Simulation summary

crystal & symmetry & case & method & remark & result \\
\hline
TaCoB$_3$ & Cmcm, No. 63 & - & DFT-r2SCAN & - & lowest principal unscreened plasma frequency 3.49 eV; lowest plasmon excitation energy 23.44 eV; hyperbolic spectral bandwidth Δ(ħω) 0.00 eV \\
Sr$_3$V$_2$H$_2$O$_5$ & Immm, No. 71 & - & r2SCAN with spin–orbit coupling & - & magnetocrystalline anisotropy coefficient 0.017 MJ/m³; magnetocrystalline anisotropy (MCA) 0.0076 meV per magnetic atom \\
CoIrPt6 & I4/mmm & - & DFT-r2SCAN & - & main component V$_{zz}$ of the EFG tensor at Ir -6.08 ×10²¹ V/m²; η of the EFG at Ir 0.00 \\
ScZr$_2$NiAu$_2$Al$_3$ & Amm2, No. 38 & 197Au Mössbauer spectrum & DFT-r2SCAN & - & quadrupolar splitting for Au 1.33 mm/s; main component V$_{zz}$ of the EFG tensor at Au 11.2 ×10²¹ V/m²; η of the EFG at Au 0.84 \\
AgAuV2S4 & P-3m1 & 197Au Mössbauer spectrum & DFT-r2SCAN & - & quadrupolar splitting for Au -4.17 mm/s; main component V$_{zz}$ of the EFG tensor at Au -39.3 ×10²¹ V/m²; η of the EFG at Au 0.01 \\
Sm$_5$Ir$_3$ & P4/ncc, No. 130 & - & DFT-r2SCAN & - & energy above the hull (EAH) 0.0 meV/atom; ΔE$_f$ with SOC -0.779 eV/atom \\
Sr$_6$YFe(BO$_3$)$_6$ & R-3, No. 148 & - & r2SCAN with spin–orbit coupling & - & local orbital moment on Fe for spin quantisation along the c axis 0.015 μB; orbital moment μ$_L$ of Fe for spins parallel to the a axis 0.015 μB \\
SrLaAsSe & R3m, No. 160 & Mn$_{\mathrm{La}}$, under the most favorable growth conditions for the defect & r2SCAN+rVV10 with HSE06 band edges & - & defect formation energy of the +3 charge state for E$_F$ at the valence band edge 0.93 eV \\
MnPt$_2$Au & I4/mmm, No. 139 & - & DFT-r2SCAN & - & main component V$_{zz}$ of the EFG tensor at Pt 4.76 ×10²¹ V/m²; η of the EFG at Pt 0.00 \\
Ge3As2P & C2/m & - & r2SCAN with spin–orbit coupling & The undoped crystal's own electrons and holes change the coefficient by 10 μV/K or more up to 10¹⁸ per cm³ at 600 K and up to 10¹⁹ at 900 K, and the second set's often at heavier doping and lower temperature too. Those values hang on the gap, and on giving electrons and holes the same relaxation time. r2SCAN usually makes a gap too narrow. HSE06 gives these bands a gap of 0.98 eV & intrinsic Seebeck coefficient along the least conductive principal axis at room temperature -1067 μV/K \\
Cu$_2$HgSiTe$_2$S$_2$ & C2, No. 5 & F$_{\mathrm{Te}}$ & DFT-HSE06 & - & (+/−) CTL above the VBM 0.75 eV; (+/−) CTL below the CBM 0.26 eV \\
SrCaO$_2$ & I4$_1$/amd, No. 141 & Gd$_{\mathrm{Ca}}$, under the most favorable growth conditions for the defect & r2SCAN with HSE06 band edges & further charges may be stable & defect formation energy of the +1 charge state for E$_F$ at the valence band edge -4.15 eV; defect formation energy of the 0 charge state for E$_F$ at the valence band edge 0.85 eV \\
TiCoZn & Cmcm, No. 63 & - & r2SCAN with spin–orbit coupling & - & orbital moment μ$_L$ of Ti for spins parallel to the a axis 0.009 μB; orbital moment μ$_L$ of Co for spins parallel to the a axis 0.034 μB; orbital magnetic moment of titanium with spins along the b axis -0.001 μB; orbital magnetic moment of cobalt with spins along the b axis 0.036 μB \\
a-Bi$_{0.67}$W$_{0.33}$O$_{1.995}$ & - & - & DFT-r2SCAN & a learned potential made the glass & static relative permittivity 23.222 \\
PbTi$_3$O$_7$ & P2$_1$/m, No. 11 & Mn$_{\mathrm{Ti}}$, Wyckoff position 2e (0.55, 0.25, 0.9), at the chemical potential limit most favorable to the defect & r2SCAN with HSE06 band edges & further charges may be stable & defect formation energy of the 0 charge state for E$_F$ at the valence band edge 0.25 eV \\
SrCaZn & P4/nmm, No. 129 & - & DFT-r2SCAN & - & N(E$_F$) 0.59 per eV per atom \\
Sc$_3$Co$_2$Al & P4/mmm, No. 123 & - & r2SCAN with spin–orbit coupling & - & magnetocrystalline anisotropy coefficient -0.040 MJ/m³; magnetocrystalline anisotropy (MCA) -0.013 meV per magnetic atom \\
CrIrAl$_5$ & P4/mmm, No. 123 & - & DFT-r2SCAN & - & main component V$_{zz}$ of the EFG tensor at Ir 13.8 ×10²¹ V/m²; η of the EFG at Ir 0.00 \\
MgS (magnesium sulfide) & P6$_3$mc, No. 186 & conduction electrons & r2SCAN with spin–orbit coupling & - & (PF/τ)_max (300 K, abs(S) ≥ 100 μV/K) 2.2 ×10¹⁰ W/(m K² s) \\
HfFePt2 & I4/mmm & - & DFT-r2SCAN & - & main component V$_{zz}$ of the EFG tensor at Hf -5.18 ×10²¹ V/m²; Hf quadrupolar coupling magnitude 422 MHz; Hf NQR frequency ν$_{NQR}$ (highest line) 90.5 MHz \\
KTlO$_2$ & R-3m, No. 166 & Cl$_{\mathrm{O}}$, under the most favorable growth conditions for the defect & r2SCAN with HSE06 band edges & further charges may be stable & defect formation energy of the +1 charge state for E$_F$ at the valence band edge 0.20 eV; defect formation energy of the 0 charge state for E$_F$ at the valence band edge 2.24 eV \\
BaMoSbO$_6$ & P312, No. 149 & - & r2SCAN+U & - & √⟨u_c²⟩ of O at 298 K 0.102 angstrom; root-mean-square displacement of oxygen perpendicular to the c axis at 298 K 0.100 angstrom \\
Ca$_3$Ge$_2$P$_4$ & P2$_1$/c, No. 14 & - & HSE06 with spin–orbit coupling & - & intrinsic electrical conductivity divided by the relaxation time at 600 K 9.9e-06 ×10¹⁸ per Ω m s \\
Tl(0001) deposited on rutile-structured TiO$_2$(100) & - & - & r2SCAN+rVV10 & this method failed a lab check: a work of adhesion's change between two substrates & interfacial cleavage energy 0.61 J m⁻²; work of adhesion W$_{ad}$ (at most 2γ_metal) 0.61 J m⁻²; angle of contact 72 degrees \\
Ti$_4$MnIr$_5$ & P4/mmm, No. 123 & - & r2SCAN with spin–orbit coupling & - & local orbital moment on Mn for spin quantisation along the c axis 0.032 μB; orbital moment μ$_L$ of Mn for spins parallel to the a axis 0.042 μB \\
Sr6Ag2O & P21/c & - & DFT-r2SCAN & - & D(E$_F$) 0.55 per eV per atom; bare linear specific-heat coefficient γ$_b$ 11.79 mJ/(mol K²) \\
Y$_2$MnCo$_3$Ge$_4$ & P-4m2, No. 115 & - & r2SCAN with spin–orbit coupling & - & local orbital moment on Mn for spin quantisation along the c axis 0.022 μB; orbital moment μ$_L$ of Mn for spins parallel to the a axis 0.017 μB \\
gamma-tellurium dioxide & - & Fe$_{\mathrm{Te}}$, under the most favorable growth conditions for the defect & r2SCAN with HSE06 band edges & - & formation energy ΔE$_f$ with the Fermi level at the center of the bandgap 1.24 eV \\
Sr4IrCl3 & P2/c & - & r2SCAN+rVV10 & - & Fermi-level DOS projected onto Sr 4d orbitals (per eV per Sr atom) 0.14; Fermi-level DOS projected onto Ir 5d orbitals (per eV per Ir atom) 0.019; Fermi-level DOS projected onto Cl 3p orbitals (per eV per Cl atom) 0.014 \\
Sc$_2$RuIrGa$_4$ & Amm2, No. 38 & - & DFT-r2SCAN & - & η of the EFG at Ru 0.37; main component V$_{zz}$ of the EFG tensor at Ir 18.5 ×10²¹ V/m²; η of the EFG at Ir 0.33 \\
Rb$_6$ReP$_4$ & P6$_3$mc, No. 186 & - & r2SCAN+rVV10 & - & number of electrons per f.u. not assigned to any atom 0.14 \\
LaNiIr & P-6m2, No. 187 & 193Ir Mössbauer spectrum & DFT-r2SCAN & - & quadrupolar splitting for Ir 1.84 mm/s; main component V$_{zz}$ of the EFG tensor at Ir 11.9 ×10²¹ V/m²; η of the EFG at Ir 0.00 \\